Computed values

Q: What does r2SCAN give for rhombohedral Ca2NdNbO6 in R3?
A: The ρ is 4.94 g/cm³ and the decomposition energy ΔEd (compound minus competing phases) is 21 meV/atom.

Q: What does r2SCAN+rVV10 give for monoclinic Li3LaI6 in C2/m?
A: The ρ is 4.39 g/cm³, the decomposition energy ΔEd (compound minus competing phases) is 37 meV/atom and the cohesion energy is 3.26 eV/atom.

Task: estimate the r2SCAN result for orthorhombic RbPbBiF6 in Cmcm.
Answer: ρ 6.48 g/cm³ and decomposition energy ΔEd (compound minus competing phases) 26 meV/atom

Q: What does r2SCAN give for tetragonal SrSc4Au4 in P4/nmm?
A: The ρ is 8.68 g/cm³, the cohesion energy is 4.27 eV/atom and the Fermi-level density of states is 0.78 per eV per atom.

Q: What does r2SCAN give for cubic LaPt3 in Pm-3m?
A: The ρ is 16.07 g/cm³, the decomposition energy ΔEd (compound minus competing phases) is 141 meV/atom, the cohesion energy is 6.13 eV/atom and the Fermi-level density of states is 0.58 per eV per atom.

Task: estimate the r2SCAN+U result for triclinic BiCo3O6 in P1.
Answer: ρ 7.19 g/cm³ and decomposition energy ΔEd (compound minus competing phases) 158 meV/atom

Task: estimate the r2SCAN result for orthorhombic PrSmThAl4 in Imm2.
Answer: ρ 5.75 g/cm³, decomposition energy ΔEd (compound minus competing phases) 47 meV/atom and Fermi-level density of states 0.50 per eV per atom

Q: What does r2SCAN give for cubic ThAuPb in F-43m?
A: The ρ is 12.36 g/cm³, the decomposition energy ΔEd (compound minus competing phases) is 75 meV/atom, the cohesion energy is 4.61 eV/atom and the Fermi-level density of states is 0.76 per eV per atom.

Task: estimate the r2SCAN result for tetragonal AcCoSb2 in P4/nmm.
Answer: ρ 8.28 g/cm³, decomposition energy ΔEd (compound minus competing phases) 130 meV/atom, cohesion energy 4.01 eV/atom and Fermi-level density of states 0.51 per eV per atom

Q: What does PBE give for cubic NiCuAl2 in Fm-3m?
A: The ρ is 5.79 g/cm³, the decomposition energy ΔEd (compound minus competing phases) is 27 meV/atom, the cohesion energy is 4.22 eV/atom and the Fermi-level density of states is 0.23 per eV per atom.

Task: estimate the r2SCAN+rVV10 result for orthorhombic LaThAu in Pnma.
Answer: ρ 10.76 g/cm³, decomposition energy ΔEd (compound minus competing phases) 94 meV/atom, cohesion energy 5.31 eV/atom and Fermi-level density of states 0.84 per eV per atom

Experiment gives SiSeS (phase not stated) a density of 2.63 g/cm³ (orthorhombic, shock-synthesised).
Q: What does r2SCAN+rVV10 give for SiSeS in I212121?
A: The ρ is 3.25 g/cm³, the decomposition energy ΔEd (compound minus competing phases) is 13 meV/atom and the cohesion energy is 4.15 eV/atom.

Task: estimate the r2SCAN+rVV10 result for monoclinic K3LuI6 in C2.
Answer: ρ 3.85 g/cm³, decomposition energy ΔEd (compound minus competing phases) 30 meV/atom and cohesion energy 3.21 eV/atom

Q: What does r2SCAN give for Zr3Ru2CuSn3 in P-62m?
A: The ρ is 8.83 g/cm³, the decomposition energy ΔEd (compound minus competing phases) is 84 meV/atom, the cohesion energy is 5.28 eV/atom and the Fermi-level density of states is 0.50 per eV per atom.

Task: estimate the PBE result for ZrS in P4/nmm.
Answer: ρ 5.69 g/cm³, decomposition energy ΔEd (compound minus competing phases) 183 meV/atom, cohesion energy 6.11 eV/atom and Fermi-level density of states 0.72 per eV per atom

Q: What does r2SCAN+rVV10 give for orthorhombic MgZn3Te4 in Pnma?
A: The ρ is 5.09 g/cm³, the decomposition energy ΔEd (compound minus competing phases) is 43 meV/atom and the cohesion energy is 2.73 eV/atom.

Task: estimate the r2SCAN result for monoclinic LaGdAc2O6 in Pm.
Answer: ρ 8.31 g/cm³, decomposition energy ΔEd (compound minus competing phases) 32 meV/atom and cohesion energy 6.82 eV/atom

Task: estimate the r2SCAN result for rhombohedral Ba3SnH5 in R-3m.
Answer: ρ 4.16 g/cm³, decomposition energy ΔEd (compound minus competing phases) 41 meV/atom, cohesion energy 2.94 eV/atom and Fermi-level density of states 0.05 per eV per atom

Q: What does r2SCAN give for tetragonal Li3(SO4)F in P4/nmm?
A: The ρ is 2.61 g/cm³, the decomposition energy ΔEd (compound minus competing phases) is 27 meV/atom and the cohesion energy is 4.48 eV/atom.

Q: What does r2SCAN give for C15b Laves phase CaMgNi4?
A: The ρ is 5.93 g/cm³, the decomposition energy ΔEd (compound minus competing phases) is 7 meV/atom, the cohesion energy is 3.87 eV/atom and the Fermi-level density of states is 0.71 per eV per atom.

Task: estimate the r2SCAN+rVV10 result for Ti2Ta2Hg2C3 in P-3m1.
Answer: ρ 12.08 g/cm³, decomposition energy ΔEd (compound minus competing phases) 30 meV/atom, cohesion energy 6.37 eV/atom and Fermi-level density of states 0.34 per eV per atom

When BiMg2VO6 (Cmcm) is measured, the density is 5.093 g/cm³ (single crystal, calculated from X-ray cell, single-crystal X-ray diffraction).
Task: estimate the r2SCAN result for orthorhombic BiMg2VO6 in Cmcm.
Answer: ρ 5.07 g/cm³, decomposition energy ΔEd (compound minus competing phases) 6 meV/atom and cohesion energy 5.22 eV/atom

In experiments on LiAlO2 (phase not stated), the density is 2.554 g/cm³.
Q: What does r2SCAN give for trigonal lithium aluminate in P-3m1?
A: The ρ is 3.40 g/cm³, the decomposition energy ΔEd (compound minus competing phases) is 28 meV/atom and the cohesion energy is 5.65 eV/atom.

Task: estimate the r2SCAN result for triclinic SrAlH4Cl in P-1.
Answer: ρ 1.95 g/cm³, decomposition energy ΔEd (compound minus competing phases) 51 meV/atom and cohesion energy 3.08 eV/atom